Calculated properties

Compound & Space group & Case & Functional & Remark & Result \\
\hline
ThSbTe & P4/nmm & +2% biaxial strain in the (100) plane & r2SCAN meta-GGA & doubtful & density of states within about 0.2 eV of the Fermi level 0.455 states/eV per atom \\
YSc4N5 & Immm & +0.8% biaxial strain in the (001) plane & PET-OMAD-S+D3(BJ) (machine-learned potential) & - & energy relative to the unstrained cell 2.190 meV/atom; mean in-plane stress, positive in tension 3.703 GPa \\
ZnPtGd & Pnma & - & PBE+U & - & calculated gap between filled and empty bands at the mesh's k-points, which can be wider than the band gap (0 if under 0.1 eV) 0.00 eV \\
ordered Cd$_{0.75}$Zn$_{0.25}$S & P3m1 & -1.2% biaxial strain in the (0001) plane & DFT (PBE) & - & hole mass (harmonic mean over directions) 0.357 m_e; energy relative to the unstrained cell 2.062 meV/atom; mean in-plane stress, positive in tension -1.136 GPa \\